Simulation summary

r2SCAN+U predicts that Co₂VO₄(AsO₄) (Amm2) (element: Li) has a mean voltage of filling it with Li of 4.14 V and a capacity on filling it with Li of 71 mAh/g.